crystal & space group & system & functional & calculated smallest direct gap [eV] \\
\hline
YAlO$_{3}$ & #155 & at 6 GPa & HSE06 & 6.107 \\